{"formula": "ScHfB4", "sg": "P6/mmm", "case": "(11-28) surface plane", "xc": "r2SCAN", "surface energy [J m⁻²]": 3.0}
{"formula": "AgZnAuI4", "sg": "I-4", "case": "(110) surface plane", "xc": "r2SCAN", "surface energy [J m⁻²]": 0.1}
{"formula": "LiGe", "sg": "P2/m", "case": "(11-1) surface plane", "xc": "r2SCAN", "surface energy [J m⁻²]": 0.6}
{"formula": "Sn2GeTa4O13", "sg": "P1", "case": "(100) surface plane", "xc": "PBEsol", "surface energy [J m⁻²]": 0.8}
{"formula": "Ti3AlN", "sg": "Pm-3m", "case": "(100) surface plane", "xc": "r2SCAN", "surface energy [J m⁻²]": 1.8}
{"formula": "ZrWCo", "sg": "Imma", "case": "(110) surface", "xc": "r2SCAN", "surface energy [J m⁻²]": 2.6}
{"formula": "BiSbTe4", "sg": "P3m1", "case": "(01-16) surface plane", "xc": "r2SCAN", "surface energy [J m⁻²]": 0.3}
{"formula": "Bi2O5", "sg": "C2/c", "case": "(111) surface plane", "xc": "r2SCAN+rVV10", "surface energy [J m⁻²]": 0.7}